First-principles data

scheelite-type VGdO4, (101) slab, top layer Gd, then O by r2SCAN meta-GGA => vertical relaxation of surface gadolinium (negative towards the centre of the slab) -0.34 angstrom
ZrHf2C3 (space group P-3m1), (0001) slab, top layer half a layer of Zr, then C by r2SCAN meta-GGA => vertical relaxation of surface zirconium (negative towards the centre of the slab) -0.26 angstrom
CuPO3F (space group P-1), (011) surface, ending in F over O by r2SCAN meta-GGA => vertical relaxation of surface fluorine (negative towards the centre of the slab) 0.03 angstrom
NiAg2Sr2O2Se2 (space group I4/mmm), (001) slab, top layer half a layer of Ag, then Se by r2SCAN meta-GGA => vertical relaxation of surface silver (negative towards the centre of the slab) -0.72 angstrom
Ge4Se3S (space group P-1), (001) slab, top layer Ge, then Ge and 2 Se by r2SCAN+rVV10 => vertical relaxation of surface germanium (negative towards the centre of the slab) -0.04 angstrom
Ca4P2Te (space group I-42d), (100) slab, top layer half a layer of Te, then 2 Ca by r2SCAN+rVV10 => vertical relaxation of surface tellurium (negative towards the centre of the slab) 0.26 angstrom
Ca2MgAl2Si3O12 (space group P-1), (100) surface, ending in 2 O (out of Si2O4) over Si2O2 (out of Si2O4) and O by r2SCAN meta-GGA => vertical relaxation of surface oxygen (negative towards the centre of the slab) -0.39 angstrom
Y3Si4 (space group Cmcm), (010) slab, top layer half a layer of Si, then Y by r2SCAN meta-GGA => vertical relaxation of surface silicon (negative towards the centre of the slab) -0.53 angstrom